Formula; System; Method; Remark; Result
elementary step *(CH3)2NNH2 → *CH3N(CH2)NH2 + *H on Ru(0001) in the presence of 1.9 adsorbed MeCp per nm²; supercell area of 1.59 nm²; optB88-vdW//rev-vdW-DF2; the same calculation in rev-vdW-DF2 missed its lab check on clean surfaces' barriers; activation barrier from the adsorbed reactant 0.70 eV
the reaction CH3C(O)CHC(CH2)O* → CH3CCHC(CH2)O* + O* on Ni/Si-terminated NiSi(010) (axes b < a < c); -; optB88-vdW//rev-vdW-DF2; the same calculation in rev-vdW-DF2 missed its lab check; activation barrier from the adsorbed reactant 1.25 eV
Ir(acac)3* → Ir(CH3C(O)CC(CH3)O)(acac)2* + H* on C2H5-modified Ir(111) (C2H5 coverage 3.1 nm⁻²); 1.61 nm² cell, acac: acetylacetonate; optB88-vdW//rev-vdW-DF2; "the same calculation in rev-vdW-DF2 missed its lab check on clean surfaces' barriers; the barrier may be too high, as the path starts above the reactants' lowest state"; "activation barrier from the adsorbed reactant 0.90 eV; energy of the transition state less that on the clean surface, both relative to the gas 1.00 eV"
reaction Hf(MeCp)2* → Hf(cyclo[C(CH2)CHCHCHCH])(MeCp)* + H* on Si-terminated HfSi(210) (axes b < c < a); -; rev-vdW-DF2; "this method missed its lab check; the barrier may be too low, as DFT didn't follow the whole path"; activation barrier from the adsorbed reactant 0.98 eV
the reaction H2* → 2 H* on Mo(110) precovered with 1.8 CH2CHCHCH2 per nm²; 1.12 nm² cell; optB88-vdW//rev-vdW-DF2; "the same calculation in rev-vdW-DF2 missed its lab check on clean surfaces' barriers; the layer has a lower arrangement that the search missed"; "activation barrier from the adsorbed reactant 0.16 eV; reverse activation barrier from the separately adsorbed products 1.26 eV; energy of the transition state relative to the gas-phase reactant -0.25 eV"
the reaction CH3C(CH2)OH* → CH3C(CH)OH* + H* on Al-terminated NiAl(100); -; optB88-vdW//rev-vdW-DF2; "the same calculation in rev-vdW-DF2 missed its lab check; further bonds break past the saddle"; "activation barrier from the adsorbed reactant 1.48 eV; energy of the transition state relative to the gas-phase reactant -0.90 eV"
CH3CH2CHC(ads) → CH3CHCHC(ads) + H(ads) on Al/Cu-terminated η2-CuAl(001) in the b < c < a axis setting; -; optB88-vdW//rev-vdW-DF2; the same calculation in rev-vdW-DF2 missed its lab check; activation barrier from the adsorbed reactant 1.05 eV
surface reaction Ni(CH3N(CH2)CH2CH(CH3)O)_ads → Ni_ads + CH3N(CH2)CH2CH(CH3)O_ads on Ni(111); -; optB88-vdW//rev-vdW-DF2; "the same calculation in rev-vdW-DF2 missed its lab check; DFT didn't follow the whole path"; activation barrier from the adsorbed reactant 0.71 eV
AlH(CH3)2_ads → AlH(CH3)_ads + CH3_ads on CuAl2(001) (θ phase, Al termination, 9.6 preadsorbed Cl/nm²); supercell area of 1.46 nm²; r²SCAN+rVV10//rev-vdW-DF2; "the same calculation in rev-vdW-DF2 missed its lab check on clean surfaces' barriers; the surface itself rearranges; the layer rearranges into a higher form than its reference, and a lower one may exist; the layer has a lower arrangement that the search missed; the barrier may be too high, as the path starts above the reactants' lowest state; may include a further rebuilding of the surface"; activation barrier from the adsorbed reactant 1.28 eV
MoBr4* → MoBr3* + Br* on the Si-terminated tetragonal MoSi2(112) surface with 6.5 CH3/nm² preadsorbed; supercell area of 1.24 nm²; optB88-vdW//rev-vdW-DF2; "the same calculation in rev-vdW-DF2 missed its lab check on clean surfaces' barriers; the surface itself rearranges; the layer rearranges into a higher form than its reference, and a lower one may exist; an adsorbed state may be short-lived; the layer has a lower arrangement that the search missed; may include a further rebuilding of the surface"; activation barrier from the adsorbed reactant 0.98 eV
elementary step cyclo[CCH2CHCHCCH2CHCH]* → cyclo[CCH2CHCHCCHCHCH]* + H* on the Rh(100) surface; -; optB88-vdW//rev-vdW-DF2; the same calculation in rev-vdW-DF2 missed its lab check; activation barrier from the adsorbed reactant 0.62 eV
CH3C(CH)C(CH)CH3(ads) → CH3C(C)C(CH)CH3(ads) + H(ads) on RuAl(110) with mixed Al/Ru termination; -; rev-vdW-DF2; this method missed its lab check; activation barrier from the adsorbed reactant 0.12 eV
SiF3N(CH3)2(ads) → SiF2N(CH3)2(ads) + F(ads) on CoSi2(110) with mixed Co/Si termination; -; rev-vdW-DF2; "this method missed its lab check; the saddle is mainly another motion than the bond's breaking"; "activation barrier from the adsorbed reactant 0.56 eV; energy of the transition state relative to the gas-phase reactant -0.02 eV"
Zr–Cl bond cleavage in ZrCl* on Al-terminated D0₂₃-ZrAl3(110); -; r²SCAN+rVV10//rev-vdW-DF2; the same calculation in rev-vdW-DF2 missed its lab check; activation barrier from the adsorbed reactant 1.34 eV
reaction Pt(CO)* → Pt* + CO* on Si-terminated PtSi(011) (axes b < a < c) precovered with 5.1 Cl per nm²; supercell area of 1.58 nm²; r²SCAN+rVV10//rev-vdW-DF2; "the same calculation in rev-vdW-DF2 missed its lab check on clean surfaces' barriers; the surface itself rearranges"; "activation barrier from the adsorbed reactant 1.50 eV; reverse activation barrier from the separately adsorbed products 0.07 eV; energy of the transition state less that on the clean surface, both relative to the gas 0.67 eV"
the reaction SiH3Cl* → SiH3* + Cl* on Co/Si-terminated CoSi(100) precovered with 1.9 (EtCp) per nm²; 1.56 nm² cell; r²SCAN+rVV10//rev-vdW-DF2; "the same calculation in rev-vdW-DF2 missed its lab check on clean surfaces' barriers; it may split as it lands; the slab's lower magnetic state isn't used"; activation barrier from the adsorbed reactant 0.37 eV
SiFN(CH3)2* → N(CH3)2* + SiF* on the Si/Ti-terminated C54-TiSi2(131) surface, indexed with a < b < c; -; r²SCAN+rVV10//rev-vdW-DF2; "the same calculation in rev-vdW-DF2 missed its lab check; the top lies below the separated reactants or products"; activation barrier from the adsorbed reactant 0.45 eV
SiHCl3* dissociating into SiHCl2* and Cl* on Ru/Si-terminated RuSi (CsCl type) (110) precovered with 3.1 PF3 per square nanometre; supercell area of 0.97 nm²; rev-vdW-DF2; "this method missed its lab check on clean surfaces' barriers; the path may rise further; only an estimate, as no saddle converged"; "activation barrier from the adsorbed reactant 0.46 eV; reverse activation barrier from the separately adsorbed products 1.14 eV; energy of the transition state relative to the gas-phase reactant 0.02 eV"
CH3CHCHC* dissociation to CH2CHCHC* + H* at the (0001) surface of cobalt; -; r²SCAN+rVV10//rev-vdW-DF2; "the same calculation in rev-vdW-DF2 missed its lab check; its magnetic state may differ from rev-vdW-DF2's"; activation barrier from the adsorbed reactant 0.44 eV
the reaction AlClI2* → AlI2* + Cl* on Al-terminated Ni2Al3(10-11); -; r²SCAN+rVV10//rev-vdW-DF2; the same calculation in rev-vdW-DF2 missed its lab check; "activation barrier from the adsorbed reactant 0.50 eV; energy of the transition state relative to the gas-phase reactant -2.44 eV"